At the LAK on r2SCAN geometries level, a Zn atom (neighbours O at 1.88, 1.89 and 1.91 Å; nearest metal Ga at 3.02 Å; 2.06 Å from the defect) at an O vacancy (charge +1; the missing O was bonded to 2 Ga and 1 Zn; nearest metals Ga at 1.8 Å, Zn at 2.1 Å, Ga at 2.5 Å, In at 3.4 Å and In at 3.7 Å) in low-density non-crystalline InGaZnO4 (mass density 5.24 g/cm³) (remark: not checked against measurements; a learned potential made the glass; the isotropic part lacks core polarization; this form is never the stable one in HSE06) shows an isotropic ⁶⁷Zn hyperfine coupling constant of -3.0 MHz, a ⁶⁷Zn HFC tensor principal value of least magnitude of 5.0 MHz, an intermediate-magnitude principal value of the ⁶⁷Zn hyperfine tensor of -6.1 MHz and a zinc-67 principal hyperfine parameter A of largest magnitude of -7.9 MHz.